At the DD-RSH-CAM level, Cu on a lattice site in cubic diamond (carbon) shows a transition level below conduction band (-1/-2) of 1.39 eV.
According to DD-RSH-CAM, a Nb interstitial in scheelite lutetium niobate has a transition level above valence band (+5/+4) of 3.64 eV, a transition level below conduction band (+5/+4) of 2.82 eV, a transition level above valence band (+2/+1) of 4.08 eV, a transition level below conduction band (+2/+1) of 2.39 eV, a transition level above valence band (+1/0) of 4.85 eV and a transition level below conduction band (+1/0) of 1.62 eV.